Compound & Symmetry & System & Theory & Remark & Result \\
\hline
Ca1 Pd6 Y1 & No. 123 & neutral Pd vacancy defect (v_{Pd}) (next to 8 Pd and 4 Y), pure-element reservoirs, 32-atom supercell & DFT-PBEsol & - & defect formation energy 1.5 eV \\
In2 Ir1 O6 & No. 58 & neutral O vacancy defect (v_{O}) (next to 1 Ir), supercell of 36 atoms & SOGGA & - & density of states within about 0.4 eV of the Fermi level 0.555 states/eV per atom \\
CsCl-type LuCd & Pm-3m & (110) surface, 12.8 Å film & r2SCAN+SOC & - & work function 3.9 eV \\
B3 N6 Na1 Sr4 & No. 229 & - & HISS & - & longitudinal speed of sound in a polycrystal 6.096 km/s; transverse speed of sound in a polycrystal 3.459 km/s; elastic Debye temperature 462.7 K \\
damiaoite (PtIn2) & - & Sn-on-Pt substitution (Sn_{Pt}), 25% Sn doping & DFT-PBEsol & - & density of states within about 0.4 eV of the Fermi level 0.319 states/eV per atom \\
Li1 Rh1 Sn1 Zr1 & No. 216 & neutral Rh vacancy defect (v_{Rh}), pure-element reservoirs, 32-atom supercell & DFT-HSE06 & doubtful: it includes the strain energy of another functional's geometry & defect formation energy 4.5 eV \\
Nb1 Si1 Ti1 & No. 157 & W-on-Ti substitution (W_{Ti}), 1 out of 9 & rev-vdW-DF2 & - & density of states within about 0.4 eV of the Fermi level 0.803 states/eV per atom \\
Al10 As10 Ga1 In1 Sb2 & No. 42 & - & DFT-PBEsol & - & mean electron mass 0.20 electron masses \\